Calculated properties

[r²SCAN] ZnInAlSe4 (space group I-4): refractive indices for light polarised (across c) = 2.523, refractive indices for light polarised (along c) = 2.510
[r²SCAN] monoclinic Al₂Ag₂SeS₃ (space group C2): refractive indices for light polarised (at θ = 71° from z and φ = 0° from x) = 2.289, refractive indices for light polarised (along b) = 2.354, refractive indices for light polarised (at θ = 19° from z and φ = 180° from x) = 2.374
[r²SCAN and r²SCAN+rVV10] tetragonal Ag₂KSbS₄ (space group I4̄2m): refractive indices for light polarised (across c) = 2.545, refractive indices for light polarised (along c) = 2.289
[r²SCAN] monoclinic ordered SnTe₀.₂₅S₀.₇₅ (space group Pm): refractive indices for light polarised (at θ = 12° from z and φ = 0° from x) = 3.775, refractive indices for light polarised (at θ = 78° from z and φ = 180° from x) = 3.856, refractive indices for light polarised (along b) = 4.073
[r²SCAN] BaI2 (space group P-62m): refractive indices for light polarised (across c) = 2.046, refractive indices for light polarised (along c) = 2.014
[r²SCAN and r²SCAN+rVV10] MgCdTe2 (space group Pm): refractive indices for light polarised (at θ = 80° from z and φ = 0° from x) = 2.360, refractive indices for light polarised (at θ = 10° from z and φ = 180° from x) = 2.433, refractive indices for light polarised (along b) = 2.506
[r²SCAN] triclinic Ag₂BaGeTeS₃ (space group P1): refractive indices for light polarised (at θ = 73° from z and φ = −156° from x) = 2.466, refractive indices for light polarised (at θ = 70° from z and φ = 107° from x) = 2.631, refractive indices for light polarised (at θ = 27° from z and φ = −29° from x) = 2.725
[r²SCAN and r²SCAN+rVV10] orthorhombic ZnSr₂SbP (space group Cmc2₁): refractive indices for light polarised (along a) = 3.141, refractive indices for light polarised (along b) = 2.814, refractive indices for light polarised (along c) = 2.876
[r²SCAN] monoclinic Al₂Ag₂Te₃S (space group C2): refractive indices for light polarised (at θ = 88° from z and φ = 180° from x) = 2.622, refractive indices for light polarised (at θ = 2° from z and φ = 0° from x) = 2.685, refractive indices for light polarised (along b) = 2.687
[r²SCAN] tetragonal Na3SbS4 (space group P-421c): refractive indices for light polarised (across c) = 2.073, refractive indices for light polarised (along c) = 2.057
[r²SCAN] Ba2MgSb2 (space group Cmc21): refractive indices for light polarised (along a) = 2.993, refractive indices for light polarised (along b) = 2.879, refractive indices for light polarised (along c) = 2.955
[r²SCAN and r²SCAN+rVV10] orthorhombic C₃H₄AgN₃ (space group Pna2₁): refractive indices for light polarised (along a) = 1.826, refractive indices for light polarised (along b) = 1.854, refractive indices for light polarised (along c) = 1.648